DFT results

CsLiMgPo2 in I-4m2
functional: r²SCAN+rVV10
NN Li–Po separation: 2.90 Å
NN Mg–Po separation: 2.90 Å
NN Cs–Po separation: 4.04 Å

Ca3La3Ge4 in Amm2
functional: r2SCAN meta-GGA
lightness (L*): 75
a* value: 0.00
yellowness (b*): 0.00
chroma C*: 0.00

GaNb3O9 in Pmc2_1
functional: r2SCAN meta-GGA
formation energy from the elements: -2.6 eV atom⁻¹

PdCuGe in C2/m
functional: r2SCAN meta-GGA
unscreened Drude plasma energy: 5.04 eV
unscreened plasma energy (minimum over polarisation directions): 4.53 eV
lowest plasmon energy: 17.19 eV
quasi-static Q_LSPR (−ε_1/ε_2) at 633 nm: 0.35
solar absorptance at zero transmittance: 36 %
visible transmittance T_vis at a film thickness of 10 nm: 23 %

Ca5MoN5 in Pbcm
functional: r2SCAN meta-GGA
NN Mo–N separation: 1.86 Å
NN Ca–N separation: 2.37 Å

Ag3Se2 in P-42_1m
functional: r2SCAN meta-GGA
formation energy from the elements: -0.1 eV atom⁻¹

Ni14PtCu in Amm2
functional: r2SCAN meta-GGA
mean atomic volume: 11 Å^3/atom

Ba3O2Br2 in C2/m
functional: r²SCAN + SOC
valence-band spin splitting: 0.00 meV
α (VB spin splitting): 0.00 eV Å
spin splitting of the conduction band: 0.00 meV
conduction-band spin-splitting constant α: 0.00 eV Å

AgIn(SO4)2 in C2/m
functional: r2SCAN meta-GGA
C11: 75.5 GPa
C12: 38.7 GPa
C13: 24.8 GPa
C22: 140 GPa
C23: 45.1 GPa
C33: 63.0 GPa

Ra2LaTaO6 in C2/m
functional: r²SCAN shifted to the HSE06 gap
direct-transition absorption onset at α = 1 × 10⁴ cm⁻¹: 5.23 eV
computed absorption onset relative to the band gap: 0.24 eV
direct-transition absorption onset at α = 10 × 10⁴ cm⁻¹: 5.88 eV
direct-transition absorption coefficient α(589 nm): 0.00 per μm
η_max of an ideal 0.5 μm thick solar cell (direct transitions only): 0.0 %

In2Ga4Bi in P2/m
functional: r2SCAN meta-GGA
5s-projected local density of states at the Fermi level per eV per indium atom: 0.098
5p-projected local density of states at the Fermi level per eV per indium atom: 0.30
4s-projected local density of states at the Fermi level per eV per gallium atom: 0.11
4p-projected local density of states at the Fermi level per eV per gallium atom: 0.26
6s-projected local density of states at the Fermi level per eV per bismuth atom: 0.047
6p-projected local density of states at the Fermi level per eV per bismuth atom: 0.41

Ti4W2Ge5 in Ibam
functional: r2SCAN meta-GGA
mean imaginary part of the interband dielectric function from 800 to 2500 nm: 41